{"formula": "BaMn2SnO6", "sg": "P4/mmm", "case": "at 6 GPa", "xc": "r²SCAN", "mean density of states in a window of roughly ±0.2 eV centred on E_F [states/eV per atom]": 0.210, "spin polarization ratio near the Fermi energy [%]": 92.53, "maximum local spin moment [Bohr magnetons]": 3.096}
{"formula": "Li2Zn2PAs", "sg": "R3m", "case": "ε_biax = +1.2% in the (0001) plane", "xc": "CHGNet 0.3.0 (machine-learned potential)", "energy relative to the unstrained structure [meV/atom]": 0.942, "mean in-plane stress (negative in compression) [GPa]": 0.700}
{"formula": "TiPtS4", "sg": "P2/m", "xc": "PBE+D3(BJ)", "remark": "doubtful: the gap is so narrow that the bands may be inverted", "m_e* [m₀]": 0.38}
{"formula": "SiGe", "sg": "Imm2", "xc": "r²SCAN", "density [g cm⁻³]": 3.922, "average nearest-neighbour interatomic distance [Å]": 2.388, "cell parameter a [Å]": 3.922, "length of lattice vector b [Å]": 3.925, "length of lattice vector c [Å]": 16.62, "average Si-site bond length (4 nearest neighbors) [Å]": 2.390}
{"formula": "In3P2As", "sg": "Imm2", "xc": "r²SCAN+D3(BJ)-ATM", "polycrystalline shear wave velocity [km/s]": 2.538, "elastic-constant Debye temperature T_D [K]": 283.3}
{"formula": "Pd2Pt2GeSi", "sg": "P-6m2", "xc": "LDA", "mean density of states in a window of roughly ±0.2 eV centred on E_F [states/eV per atom]": 0.564}
{"formula": "Ta2Nb2OSe7", "case": "sheet", "xc": "LDA", "mean density of states in a window of roughly ±0.2 eV centred on E_F [states/eV per atom]": 0.466}
{"formula": "InAlO3", "sg": "R32", "xc": "r²SCAN", "remark": "doubtful: it includes the strain energy of another functional's geometry", "E_f [eV/atom]": -2.52}